[r2SCAN+rVV10 with HSE06 band edges] ordered Mg0.5Zn0.5Se in P-4m2, interstitial W atom, ordered structure, atoms exchanged with the bulk elements (remark: a lower state may be missing; not checked against measurements): defect formation energy at mid-gap = 5.14 eV, lowest-formation-energy charge state at midgap = 2 e